2H-tungsten ditelluride (space group P6_3/mmc, hexagonal)
functional: DFT (LDA)
remark: doubtful
directional harmonic mean hole mass ⟨1/mh*⟩⁻¹: 0.440 m0

NbLa3O7 (space group Pnma, orthorhombic), +2.4% biaxial strain in the (100) plane
functional: DFT (r2SCAN)
directional harmonic mean hole mass ⟨1/mh*⟩⁻¹: 2.852 m0
ΔE vs. the undeformed cell: 10.76 meV/atom
⟨σ∥⟩ (tension positive): 4.666 GPa